Computed values

## bare Ru(0001) surface, surface Ru atom (bonded to 9 Ru, and to O of the adsorbate; level with the adsorbate-free surface's top heavy atom; one of 2 alike) beside intact adsorbed acetylacetone (enol), coverage 0.99 × 10¹⁴ cm⁻²
RPBE ΔSCF on r²SCAN+rVV10 geometries results
remark: its lab check passed, but had no case like this
binding energy of the Ru 3d5/2 photoemission line (zero at the Fermi level, calibrated using one measured line): 279.81 eV
Ru 3d5/2 core-level shift with respect to the substrate line: -0.18 eV